Compound  Space group  Case  Method  Remark  Result
bare AlN(10-10)  -  band of the symmetric Si-C stretch of CH3 bonded to Si (mixed with the skeletal bend at Al bonded to four N; one mode per cell) at the reacting site after the step SiMe3(NMe2) → SiMe3* + NMe2*, supercell cross-section 0.9 nm²  DFT (PBEsol)  not checked against measurements; the product may have lower forms; rough, from few k-points  in-plane infrared intensity I_x + I_y per cell 130 km/mol
HfZrO4  Pc  As migration by the interstitial mechanism, an ordered alloy, path: the lowest for long-range travel along one line, charge -1  HSE06 hybrid DFT  a rival form or path lies close; not checked against measurements  pressure derivative of the migration barrier, dE_m/dP -2.4 Å3; slope of migration energy vs. tensile biaxial strain in the (001) plane 88 meV/%; slope of the hopping barrier versus tensile strain for uniaxial loading along [100] -6 meV/%
gas-phase dissociation SiH3(NHtBu)⁺ → SiH2(NHtBu)⁺ + H  -  -  ωB97M-V//ωB97X-D3(BJ)  not checked against measurements  fragmentation energy at 0 K 1.62 eV
a-In–Ga–Zn–O with cation ratio In:Ga:Zn = 4:2:3  -  O atom (bonded to 1 Ga and 2 Zn; 2.53 Å from the defect) at an O vacancy holding one H (charge -1; as H on metal; the missing O was bonded to 2 In and 1 Zn; nearest metals In at 1.7 Å, In at 2.1 Å, Zn at 2.1 Å, In at 3.4 Å and In at 3.5 Å)  LAK on r2SCAN geometries  such values missed their lab check; a learned potential made the glass; metals trap two of the electrons, and in HSE06 such forms are almost never as stable as charge +1  oxygen-17 quadrupolar coupling C_Q 4.02 MHz
Mo2CoB2  Immm, orthorhombic  -  r2SCAN+SOC + Boltzmann transport  the same calculation in r2SCAN missed its lab check  electrical resistivity due to phonon scattering at 373 K, current along a 28.5 micro-ohm cm; electrical resistivity due to phonon scattering at 373 K, current along b 21.9 micro-ohm cm; ρ_ph along the c axis at 373 K 36.5 micro-ohm cm; ρ_ph,avg at 373 K (average over directions) 27.7 micro-ohm cm
anatase (titanium dioxide)  -  vanadium incorporated on the Ti sublattice  DD-RSH-CAM  -  nearest-neighbour V–O distance, charge state +1 1.84 angstrom; distance of the V atom from the lattice site, charge +1 0.01 angstrom; nearest-neighbour V–O distance, charge state 0 1.88 angstrom; distance of the V atom from the lattice site, charge 0 0.02 angstrom; nearest-neighbour V–O distance, charge state -1 1.96 angstrom; distance of the V atom from the lattice site, charge -1 0.03 angstrom
gaseous WO  -  name: tungsten monoxide  ωB97M-V without VV10//ωB97X-D3(BJ)  a ground state's spin is unsure  electric dipole moment 2.37 D
cleavage of fluorine from surface-bound PF2, with PF and F both staying adsorbed, on NiSi2(111) terminated by silicon  -  -  RPBE//rev-vdW-DF2  -  activation barrier relative to the adsorbed reactant 0.79 eV
gaseous PH(iPr)  -  name: hydrido(isopropyl)phosphorus  ωB97M-V//ωB97X-D3(BJ)  not checked against measurements  vertical IE 8.47 eV; adiabatic ionisation energy to the rearranged cation 7.65 eV; vertical EA 0.96 eV; electron affinity E(optimized neutral) − E(optimized anion) 1.05 eV; VDE of the anion 1.05 eV
low-density a-InGaZnO4 model with ρ = 5.53 g·cm⁻³  -  H atom (neighbours Zn at 1.66 Å (which has 4 O), In at 1.87 Å (4 O); nearest O at 2.50 and 2.51 Å) at interstitial H (charge -1; as H on metal; nearest metals Zn at 1.7 Å, In at 1.9 Å, Zn at 3.0 Å, Ga at 3.3 Å and Ga at 3.5 Å)  r2SCAN meta-GGA  such values missed their lab check, which had only other elements; a learned potential made the glass; usually not the lowest form at this charge  ²H quadrupole coupling constant C_Q 0.064 MHz; electric field gradient asymmetry parameter 0.37
diamond cubic silicon  Fd-3m, cubic  Al interstitial, lowest-energy configuration for each charge state  DD-r2SCAN  -  principal value of the isotropic elastic dipole tensor, P, for q = +2 and E_F = E_VBM (positive = expansive) 7.5 eV
amorphous oxide of In and Zn in the atomic ratio 1:1  -  O atom (bonded to 2 In and 2 Zn; 3.54 Å from the defect) at an O vacancy (charge +2; the missing O was bonded to 3 In and 2 Zn; nearest metals In at 2.0 Å, In at 2.4 Å, Zn at 2.5 Å, Zn at 2.7 Å and In at 2.7 Å)  HSE06 on r2SCAN geometries  such values missed their lab check; a learned potential made the glass  oxygen-17 quadrupolar coupling C_Q -2.22 MHz